Simulation summary

* MgBeCd4Se6 (P3m1): HSE calculated lowest direct bandgap 1.836 eV
* SbBS (R-3m): DFT-LDA average volume per atom 16.9 Å3/atom
* Mn2GeBr6 (P-31m), P-31m order with 33% unlike pairs: r2SCAN+rVV10 largest local magnetic moment (spin contribution) 4.525 μB, ΔE relative to the P-31m ordered structure (67% unlike pairs) 2.048 meV per atom
* Mo6WTa2 (C2/m, No. 12), [001] axis strained uniaxially by +1%: GGA-PBEsol average volume per atom 15.9 Å3/atom
* In3Al3Se2Te4 (Cm), +0.5% biaxial strain in the (001) plane: rev-vdW-DF2 energy difference ΔE with respect to the unstrained lattice 0.245 meV per atom, ⟨σ∥⟩ (tension positive) 0.254 GPa
* MnCaO3 (Cmcm, No. 63): LDA+U average volume per atom 15.7 Å3/atom
* NiCr3N (P-4m2, No. 115), constrained to the Cr3PtN lattice: HSE12 largest local magnetic moment (spin contribution) 2.875 μB
* Ge7Si (P-4m2): PET-OMAD-S (machine-learned potential) (remark: without LO-TO splitting) top zone-centre optical mode 381 cm^-1
* AlCuSiTe4 (I-4, No. 82), -3% (001) biaxial strain: GGA-PBEsol calculated bandgap 0.55 eV
* VIr3 (I4/mmm): HSE ΔEf -0.48 eV/atom
* V2Ti3N4 (C2/m, No. 12), P = 12 GPa: SOGGA electronic density of states near the Fermi level (within about 0.2 eV) 0.267 states/eV per atom
* ZrCeSbO6 (P312, No. 149): GGA-PBEsol net spin moment 0.10 μ_B/atom
* Ce2CuAuO2S2 (P21/m), on the lattice of Ce2CuAgO2S2: GGA-PBEsol largest local magnetic moment (spin contribution) 0.610 μB
* GaMg2Zr (I4/mmm, No. 139): HISS+SOC average volume per atom 20.5 Å3/atom
* In2Sr3O6 (I4/mmm, No. 139): TM average volume per atom 15.8 Å3/atom
* CO2 (Pnma): DD-RSH-CAM calculated lowest direct bandgap 12.41 eV
* Al2GaP3 (P3m1, No. 156): GGA-PBEsol electron band mass 0.33 m0
* SnNiAu2 (P4/nmm, No. 129): DFT-LDA electronic density of states near the Fermi level (within about 0.2 eV) 0.547 states/eV per atom
* HfBaN2 (P4/nmm, No. 129): GGA-PBEsol average volume per atom 17.5 Å3/atom
* C10H10FeN4O10 (P-1): B3LYP largest local magnetic moment (spin contribution) 3.580 μB
* ZnAg (Fd-3m): HSE electronic density of states near the Fermi level (within about 0.2 eV) 0.221 states/eV per atom
* SnFe4C2Se (P-6m2, No. 187): LAK electronic density of states near the Fermi level (within about 0.2 eV) 0.616 states/eV per atom, spin polarization ratio near the Fermi energy -25.56 %, largest local magnetic moment (spin contribution) 3.151 μB
* LaHAt2 (R3m, No. 160): vdW-DF2 hole effective mass mh* harmonically averaged over directions 1.165 m0
* Ni3Ag5 (Amm2, No. 38): PET-OMat-S (machine-learned potential) lowest q = 0 optical phonon frequency ν_opt (minus sign if imaginary) 73.56 cm^-1
* Co6CrY (P4/mmm, No. 123): GGA-PBEsol (remark: doubtful; without LO-TO splitting) top zone-centre optical mode 275 cm^-1
* Co5Al4Si (P4/mmm): PET-OMat-S (machine-learned potential) incompressibility 181 GPa
* CuCdGe2As4 (I-4): rev-vdW-DF2 (remark: doubtful: the average over energy may be far from the value at the Fermi level itself, and can even change the other way) electronic density of states near the Fermi level (within about 0.2 eV) 0.462 states/eV per atom
* Cd3ZnS3Te (P3m1), +2% uniaxial strain along [11-20]: SevenNet-0+D3(BJ) (machine-learned potential) average volume per atom 25.8 Å3/atom
* CdPb4Se5 (I4/mmm): r²SCAN ΔEf -0.66 eV/atom
* SiSb (R3m, No. 160): rVV10 electronic density of states near the Fermi level (within about 0.2 eV) 0.034 states/eV per atom, Voigt–Reuss–Hill shear modulus 19.83 GPa, polycrystalline Young's modulus (Hill) 49.12 GPa, second-order elastic constant C11 96.46 GPa, second-order elastic constant C12 25.97 GPa, second-order elastic constant C13 14.36 GPa
* ordered Sr0.5Ca0.5AgAs0.5P0.5 (P-3m1, No. 164), biaxially strained by +3% in the (0001) plane, cell otherwise fixed: r²SCAN energy difference ΔE with respect to the unstrained lattice 22.89 meV per atom, ⟨σ∥⟩ (tension positive) 5.031 GPa
* ordered Ba0.5Ca0.5SrZnBi2 (Cm, No. 8), -1.5% (001) biaxial strain: r²SCAN first-shell Ca bond distance (max.) 3.329 Å, strain along the (001) plane normal 1.791 %